First-principles data

ReO3-type tungsten(VI) oxide, under uniaxial strain of +0.8% in the [001] direction
functional: PBE0@PBE
calculated direct band gap: 3.803 eV
measured: unstrained WO3 (P21/c): smallest direct gap 3.5 eV (direct optical gap, photoelectrochemical)

Ga4PAs3 in I-42m
functional: TASK
CBM effective mass: 0.08 m_0
measured: GaP0.25As0.75 (alloy, F-43m): electron mass 0.15 m_e (5.7e+18 carriers per cm³, 300 K, n-type, reflectivity and Faraday rotation)

Ba4InNbO8 in No. 12, +3% equibiaxial strain in (100), other strain components zero
functional: MACE-MPA-0 (machine-learned potential)
strain energy per atom: 18.62 meV per atom
average in-plane stress (tensile positive): 5.301 GPa

AlB2As3 in P-3m1, at 0.5 GPa
functional: PBE+D3(BJ)
lattice constant a: 3.356 angstrom
lattice parameter c: 19.69 angstrom
crystallographic density Dx: 4.726 g/cc
mean NN distance: 2.079 angstrom
shortest Al–neighbor distance in the first coordination shell: 2.113 angstrom
maximum distance from Al to its first-shell neighbors: 2.113 angstrom